With SevenNet-0 (machine-learned potential), we obtain for monoclinic Sn₃SiGe₂O₁₂ [#3] (remark: doubtful: the cell and its end members may not have kept one structure) an energy of mixing from SnSiO4 and SnGeO4 in the P2 structure of 3.248 meV/atom.